Simulation summary

mBEEF run on hexagonal HfTiN₂ in #194, (112̄0) surface, 4.6 Å film (remark: doubtful: it includes the strain energy of another functional's geometry) finished: surface energy σ = 2.55 J/m²